Calculated properties

At the r2SCAN meta-GGA level, Ba2BiNbO6 (R-3) shows an electronic contribution to the dielectric constant from r2SCAN of 5.46. At the r2SCAN meta-GGA level, In₂TeS₄ (P4₂/mcm, no. 132) shows an electronic contribution to the dielectric constant from r2SCAN of 7.08. At the r2SCAN meta-GGA level, AlInN₂ (Pna2₁, no. 33) shows an electronic contribution to the dielectric constant from r2SCAN of 5.49. According to r2SCAN meta-GGA, HgMg₃Te₄ (I4̄2m, no. 121) has an electronic contribution to the dielectric constant from r2SCAN of 6.15. According to r2SCAN meta-GGA, VSr₂O₄Cl (Pbcm, no. 57) has an electronic contribution to the dielectric constant from r2SCAN of 3.14. At the r2SCAN meta-GGA level, chalcopyrite BeGeAs₂ shows an electronic contribution to the dielectric constant from r2SCAN of 11.09. At the r2SCAN meta-GGA level, SrGeB₂O₆ (R3̄, no. 148) shows an electronic contribution to the dielectric constant from r2SCAN of 3.04. At the r2SCAN meta-GGA level, Cd₅Te₄S (I4̄, no. 82) shows an electronic contribution to the dielectric constant from r2SCAN of 7.18. According to r2SCAN meta-GGA, ZnBeS2 (I-42d) has an electronic contribution to the dielectric constant from r2SCAN of 5.23. According to r2SCAN meta-GGA, SrBa₃Sb₂O₉ (P6₃/m, no. 176) has an electronic contribution to the dielectric constant from r2SCAN of 3.55. According to r2SCAN meta-GGA, NbSbO₄ (Pbcn, no. 60) has an electronic contribution to the dielectric constant from r2SCAN of 5.36. According to r2SCAN meta-GGA, Al₂Te₂Se (Cc, no. 9) has an electronic contribution to the dielectric constant from r2SCAN of 6.40. According to r2SCAN meta-GGA, In₃AsSe₆ (P1̄, no. 2) has an electronic contribution to the dielectric constant from r2SCAN of 8.67. According to r2SCAN meta-GGA, HgBiO₃ (R3, no. 146) has an electronic contribution to the dielectric constant from r2SCAN of 7.56. According to r2SCAN meta-GGA, Sr4CaO5 (I4/m) has an electronic contribution to the dielectric constant from r2SCAN of 3.52. According to r2SCAN meta-GGA, Mo₄SnBa₅O₁₈ (C2, no. 5) has an electronic contribution to the dielectric constant from r2SCAN of 3.99. According to r2SCAN meta-GGA, InAsS₄ (I4̄, no. 82) has an electronic contribution to the dielectric constant from r2SCAN of 5.30. According to r2SCAN meta-GGA, BeZnSe₂ (I4̄2d, no. 122) has an electronic contribution to the dielectric constant from r2SCAN of 6.01. According to r2SCAN meta-GGA, half-Heusler SnPdTi has an electronic contribution to the dielectric constant from r2SCAN of 21.50. At the r2SCAN meta-GGA level, defect chalcopyrite cadmium gallium sulfide (I4̄, no. 82) shows an electronic contribution to the dielectric constant from r2SCAN of 5.32. Experimentally, it has an electronic permittivity of 6.2 (along c, 300 K). According to r2SCAN meta-GGA, MoSb₂O₆ (P1̄, no. 2) has an electronic contribution to the dielectric constant from r2SCAN of 5.53. According to r2SCAN meta-GGA, GaAgGe₂Se₆ (Cc, no. 9) has an electronic contribution to the dielectric constant from r2SCAN of 6.56. At the r2SCAN meta-GGA level, In₂Sc₄O₉ (P3̄c1, no. 165) shows an electronic contribution to the dielectric constant from r2SCAN of 4.33. According to r2SCAN meta-GGA, Sc₂GeO₅ (C2/c, no. 15) has an electronic contribution to the dielectric constant from r2SCAN of 3.67. According to r2SCAN meta-GGA, Ag₂GeSeS₂ (Cmc2₁, no. 36) has an electronic contribution to the dielectric constant from r2SCAN of 7.89. According to r2SCAN meta-GGA, MgCrO4 (Cmcm) has an electronic contribution to the dielectric constant from r2SCAN of 3.49. At the r2SCAN meta-GGA level, Mg8HgZn3Te12 (P1) shows an electronic contribution to the dielectric constant from r2SCAN of 5.97. According to r2SCAN meta-GGA, Cu2CdGeTe2S2 (C2) has an electronic contribution to the dielectric constant from r2SCAN of 11.12. According to r2SCAN meta-GGA, magnesium gallium sulfide (MgGa₂S₄) (Imma, no. 74) has an electronic contribution to the dielectric constant from r2SCAN of 6.79. At the r2SCAN meta-GGA level, orthorhombic SiAs2 (Pbam) shows an electronic contribution to the dielectric constant from r2SCAN of 9.98. According to r2SCAN meta-GGA, N₂SeS₂O₂ (C2/c, no. 15) has an electronic contribution to the dielectric constant from r2SCAN of 3.88. According to r2SCAN meta-GGA, sodium bismuth disulfide (NaBiS₂) (R3̄m, no. 166) has an electronic contribution to the dielectric constant from r2SCAN of 7.69.